Computed values

| Crystal | System | Method | Remark | Result |
|---|---|---|---|---|
| the reaction Ni(CH2CHCH2)(Cp)* + H* → Ni(Cp)* + CH3CHCH2* on Ni(111) | - | rev-vdW-DF2 | this method missed its lab check; the program warned about an electronic state; the path may rise further; only an estimate, as no saddle converged | activation barrier from the separately adsorbed reactants 0.88 eV |
| hydroxylated α-cristobalite SiO2(101) (single silanols, 4.9 OH/nm²) | band of the Si-O stretch of OH bonded to Si and Zr (one mode per cell) at the reacting site after the step Zr-O-H* + Hf(NMe2)4 → Zr-O-Hf(NMe2)3* + HNMe2 (earlier: ZrCl4 binds at O-H and loses Cl as HCl, then H2O replaces the grafted group's Cl with OH, releasing HCl (three times)), supercell cross-section 1.6 nm² | rev-vdW-DF2 | not checked against measurements; the product may have lower forms | infrared intensity (per cell, field normal to the surface) 19 km/mol |
| GaEt3 adsorbed on amorphous HfO2 with 6.7 F per nm² | molecular adsorbate, areal density 0.84 nm⁻² | r2SCAN+rVV10 | one small patch, and a learned potential made the glass; the surface is metastable, as it has a lower form | shortest bond from adsorbate C to surface Hf 2.79 Å; shortest bond from adsorbate Ga to surface O 2.12 Å; largest change in Ga-C bond length on adsorption 0.081 Å |
| reaction Al(EtCp)(CH3)2* → Al(CH3)2* + (EtCp)* on Al-terminated Ni2Al3(10-11) | - | rev-vdW-DF2 | - | Al-C distance in the transition state (breaking bond) 2.60 Å; magnitude of the transition state's imaginary frequency (rigid slab) 51 cm-1; net Bader charge on the adsorbate in the transition state -1.85 e; zero-point correction to the forward barrier -0.01 eV |